Ra2MgCaSe4 (space group P2/m), on the lattice of Ba2MgCaSe4 by r²SCAN -> computed lowest direct bandgap 2.166 eV
CaHfF6 (space group C2/m) by r²SCAN -> computed lowest direct bandgap 8.252 eV
I2OSr2 (space group Ibam), -1% equibiaxial strain in (100) by HSE06 -> computed lowest direct bandgap 4.458 eV
At2Cl2Cs2Pb (space group I4/mmm), +2% axial strain in the [110] direction by HSE06 -> computed lowest direct bandgap 3.036 eV
Ba2O6PbZr (space group I4/m) by HSE06 -> computed lowest direct bandgap 3.746 eV
Ge2S6Sn (space group C2/c), using the SnGe2Se6 cell parameters by WC -> computed lowest direct bandgap 1.499 eV
GaO2SeY (space group P4mm) by LDA -> computed lowest direct bandgap 0.977 eV
C3GeSi (space group R-3m) by r²SCAN-L -> computed lowest direct bandgap 0.762 eV
Ba3O4Pt (space group I4/mmm), +0.5% equibiaxial strain in (001) by DD-r²SCANH -> computed lowest direct bandgap 3.701 eV
ordered WS0.5Te1.5 (space group P-3m1) by HSE06 -> computed lowest direct bandgap 1.459 eV, harmonic average of the effective mass of holes over crystal directions 0.580 mₑ
CuPbAsO4 (space group P-1), -1.5% biaxial strain in the (001) plane by DD-r²SCANH -> computed lowest direct bandgap 4.240 eV
β-gallium oxide, -1% axial strain in the [010] direction by HSE06 -> computed lowest direct bandgap 4.266 eV; vs observed: unstrained Ga2O3 (β, C2/m): smallest direct gap = 4.9 eV (ARPES)
Ca3Sb2S4Te2 (space group R-3m) by rVV10 -> computed lowest direct bandgap 1.000 eV
BrCIN2Sr2 (space group Cm) by HSE06 -> computed lowest direct bandgap 5.376 eV
La3S3Se2TeTl3 (space group Cm), strained +1.8% in shear between [100] and [010] by DD-r²SCANH -> computed lowest direct bandgap 2.837 eV
ordered Cs2Se0.5Te0.5 (space group P4/mmm) by GW (G₀W₀@r²SCAN) -> computed lowest direct bandgap 3.266 eV
SrBi2O6 (space group P-31m), at 9 GPa by PBE0 -> computed lowest direct bandgap 3.840 eV
N2SeZr2 (space group P-3m1) by TASK -> computed lowest direct bandgap 2.293 eV
cubic zinc peroxide by EV93 -> computed lowest direct bandgap 2.734 eV
HgS (mercury sulfide) (space group R3m) by HSE06 -> computed lowest direct bandgap 0.430 eV; vs observed: HgS (hexagonal, P3121): band gap = 2.0 eV (300 K)
CuC2NH2Br (space group P-1), +2.4% biaxial strain in the (010) plane by rVV10 -> computed lowest direct bandgap 1.145 eV
F2HNa3 (space group Immm), +1.6% axial strain in the [001] direction by HSE06 -> computed lowest direct bandgap 6.828 eV
Al2GaN5Sc2 (space group R3m) by GW (G₀W₀@r²SCAN) -> computed lowest direct bandgap 2.870 eV
CdO (space group F-43m), at 12 GPa by TPSSh -> computed lowest direct bandgap 0.426 eV; vs observed: CdO (Fm-3m): smallest direct gap = 2.26 eV (polycrystal, optical, degenerate n-type, annealed at 900 C, Burstein shifted, photocurrent spectroscopy)